* Ca2Pd3Au in R-3m: r²SCAN absorption cross section per particle volume (C_abs/V) for a small sphere immersed in water, 400 to 700 nm 22 μm²/μm³, absorption cross section per particle volume (C_abs/V) for a small sphere immersed in water, 700 to 1350 nm 5.1 μm²/μm³
* Sc3Al2Ge4 in C2/m: r²SCAN absorption cross section per particle volume (C_abs/V) for a small sphere immersed in water, 400 to 700 nm 12 μm²/μm³, absorption cross section per particle volume (C_abs/V) for a small sphere immersed in water, 700 to 1350 nm 4.2 μm²/μm³
* LaYRh4In2 in P-6m2: r²SCAN absorption cross section per particle volume (C_abs/V) for a small sphere immersed in water, 400 to 700 nm 17 μm²/μm³, absorption cross section per particle volume (C_abs/V) for a small sphere immersed in water, 700 to 1350 nm 4.9 μm²/μm³
* PtBiAs in P213: r²SCAN absorption cross section per particle volume (C_abs/V) for a small sphere immersed in water, 400 to 700 nm 9.0 μm²/μm³, absorption cross section per particle volume (C_abs/V) for a small sphere immersed in water, 700 to 1350 nm 2.9 μm²/μm³
* LaMgCuAu in F-43m: r²SCAN absorption cross section per particle volume (C_abs/V) for a small sphere immersed in water, 400 to 700 nm 26 μm²/μm³, absorption cross section per particle volume (C_abs/V) for a small sphere immersed in water, 700 to 1350 nm 5.6 μm²/μm³
* WFeIr2 in Pmmm: r²SCAN absorption cross section per particle volume (C_abs/V) for a small sphere immersed in water, 400 to 700 nm 8.4 μm²/μm³, absorption cross section per particle volume (C_abs/V) for a small sphere immersed in water, 700 to 1350 nm 4.3 μm²/μm³
* Pd5AuIn2 in Pbam: r²SCAN absorption cross section per particle volume (C_abs/V) for a small sphere immersed in water, 400 to 700 nm 17 μm²/μm³, absorption cross section per particle volume (C_abs/V) for a small sphere immersed in water, 700 to 1350 nm 3.6 μm²/μm³
* La4BiPTe2 in P2/m: r2SCAN+rVV10 absorption cross section per particle volume (C_abs/V) for a small sphere immersed in water, 400 to 700 nm 9.3 μm²/μm³, absorption cross section per particle volume (C_abs/V) for a small sphere immersed in water, 700 to 1350 nm 13 μm²/μm³
* CaYAg2 in P4/mmm: r²SCAN absorption cross section per particle volume (C_abs/V) for a small sphere immersed in water, 400 to 700 nm 40 μm²/μm³, absorption cross section per particle volume (C_abs/V) for a small sphere immersed in water, 700 to 1350 nm 7.0 μm²/μm³
* Sr2Pd4Sn3Bi in P-4m2: r²SCAN absorption cross section per particle volume (C_abs/V) for a small sphere immersed in water, 400 to 700 nm 34 μm²/μm³, absorption cross section per particle volume (C_abs/V) for a small sphere immersed in water, 700 to 1350 nm 4.3 μm²/μm³
* Zr3Cu2In3 in P-62m: r²SCAN absorption cross section per particle volume (C_abs/V) for a small sphere immersed in water, 400 to 700 nm 15 μm²/μm³, absorption cross section per particle volume (C_abs/V) for a small sphere immersed in water, 700 to 1350 nm 3.6 μm²/μm³
* SmAuSb2 in P4/nmm: r2SCAN+rVV10 absorption cross section per particle volume (C_abs/V) for a small sphere immersed in water, 400 to 700 nm 12 μm²/μm³, absorption cross section per particle volume (C_abs/V) for a small sphere immersed in water, 700 to 1350 nm 5.0 μm²/μm³
* BaAu4As2 in C2/m: r2SCAN+rVV10 absorption cross section per particle volume (C_abs/V) for a small sphere immersed in water, 400 to 700 nm 16 μm²/μm³, absorption cross section per particle volume (C_abs/V) for a small sphere immersed in water, 700 to 1350 nm 5.5 μm²/μm³
* NbMnPt6 in P4/mmm: r²SCAN absorption cross section per particle volume (C_abs/V) for a small sphere immersed in water, 400 to 700 nm 8.0 μm²/μm³, absorption cross section per particle volume (C_abs/V) for a small sphere immersed in water, 700 to 1350 nm 2.7 μm²/μm³
* EuHgSn in P63mc: r²SCAN absorption cross section per particle volume (C_abs/V) for a small sphere immersed in water, 400 to 700 nm 12 μm²/μm³, absorption cross section per particle volume (C_abs/V) for a small sphere immersed in water, 700 to 1350 nm 3.2 μm²/μm³
* Ca4AgGa3 in Pmm2: r²SCAN absorption cross section per particle volume (C_abs/V) for a small sphere immersed in water, 400 to 700 nm 32 μm²/μm³, absorption cross section per particle volume (C_abs/V) for a small sphere immersed in water, 700 to 1350 nm 5.8 μm²/μm³
* La2Pd3AuZn4 in P-4m2: r²SCAN absorption cross section per particle volume (C_abs/V) for a small sphere immersed in water, 400 to 700 nm 25 μm²/μm³, absorption cross section per particle volume (C_abs/V) for a small sphere immersed in water, 700 to 1350 nm 5.0 μm²/μm³
* DyCo2Si2 in I4/mmm: r²SCAN absorption cross section per particle volume (C_abs/V) for a small sphere immersed in water, 400 to 700 nm 18 μm²/μm³, absorption cross section per particle volume (C_abs/V) for a small sphere immersed in water, 700 to 1350 nm 7.0 μm²/μm³
* LaPtIn4 in Cmcm: r²SCAN absorption cross section per particle volume (C_abs/V) for a small sphere immersed in water, 400 to 700 nm 15 μm²/μm³, absorption cross section per particle volume (C_abs/V) for a small sphere immersed in water, 700 to 1350 nm 4.3 μm²/μm³
* Au2Zn in Cmcm: r²SCAN absorption cross section per particle volume (C_abs/V) for a small sphere immersed in water, 400 to 700 nm 23 μm²/μm³, absorption cross section per particle volume (C_abs/V) for a small sphere immersed in water, 700 to 1350 nm 1.8 μm²/μm³
* Y3MgO in Pm-3m: r²SCAN absorption cross section per particle volume (C_abs/V) for a small sphere immersed in water, 400 to 700 nm 19 μm²/μm³, absorption cross section per particle volume (C_abs/V) for a small sphere immersed in water, 700 to 1350 nm 6.9 μm²/μm³
* Ag3Ni2O4 in P63/mmc: r²SCAN absorption cross section per particle volume (C_abs/V) for a small sphere immersed in water, 400 to 700 nm 18 μm²/μm³, absorption cross section per particle volume (C_abs/V) for a small sphere immersed in water, 700 to 1350 nm 12 μm²/μm³
* La2SiAs in Cmcm: r2SCAN+rVV10 absorption cross section per particle volume (C_abs/V) for a small sphere immersed in water, 400 to 700 nm 12 μm²/μm³, absorption cross section per particle volume (C_abs/V) for a small sphere immersed in water, 700 to 1350 nm 6.6 μm²/μm³
* Pt3Cu2Au in P-3m1: r²SCAN absorption cross section per particle volume (C_abs/V) for a small sphere immersed in water, 400 to 700 nm 18 μm²/μm³, absorption cross section per particle volume (C_abs/V) for a small sphere immersed in water, 700 to 1350 nm 3.6 μm²/μm³
* AuGeP2 in I-42d: r²SCAN absorption cross section per particle volume (C_abs/V) for a small sphere immersed in water, 400 to 700 nm 14 μm²/μm³, absorption cross section per particle volume (C_abs/V) for a small sphere immersed in water, 700 to 1350 nm 11 μm²/μm³
* Pd4SnB in Cmc21: r²SCAN absorption cross section per particle volume (C_abs/V) for a small sphere immersed in water, 400 to 700 nm 22 μm²/μm³, absorption cross section per particle volume (C_abs/V) for a small sphere immersed in water, 700 to 1350 nm 5.6 μm²/μm³
* Y2RhSnSi in C2/m: r²SCAN absorption cross section per particle volume (C_abs/V) for a small sphere immersed in water, 400 to 700 nm 15 μm²/μm³, absorption cross section per particle volume (C_abs/V) for a small sphere immersed in water, 700 to 1350 nm 6.3 μm²/μm³
* Y3GaTe2 in Immm: r2SCAN+rVV10 absorption cross section per particle volume (C_abs/V) for a small sphere immersed in water, 400 to 700 nm 17 μm²/μm³, absorption cross section per particle volume (C_abs/V) for a small sphere immersed in water, 700 to 1350 nm 8.4 μm²/μm³
* Sr2NiSn8 in P4/mmm: r²SCAN absorption cross section per particle volume (C_abs/V) for a small sphere immersed in water, 400 to 700 nm 12 μm²/μm³, absorption cross section per particle volume (C_abs/V) for a small sphere immersed in water, 700 to 1350 nm 2.2 μm²/μm³
* TiMn2 Laves phase: r²SCAN absorption cross section per particle volume (C_abs/V) for a small sphere immersed in water, 400 to 700 nm 11 μm²/μm³, absorption cross section per particle volume (C_abs/V) for a small sphere immersed in water, 700 to 1350 nm 3.4 μm²/μm³
* Nb2W5 in R-3m: r²SCAN absorption cross section per particle volume (C_abs/V) for a small sphere immersed in water, 400 to 700 nm 12 μm²/μm³, absorption cross section per particle volume (C_abs/V) for a small sphere immersed in water, 700 to 1350 nm 4.1 μm²/μm³
* Y2B3C in Pmm2: r²SCAN absorption cross section per particle volume (C_abs/V) for a small sphere immersed in water, 400 to 700 nm 15 μm²/μm³, absorption cross section per particle volume (C_abs/V) for a small sphere immersed in water, 700 to 1350 nm 12 μm²/μm³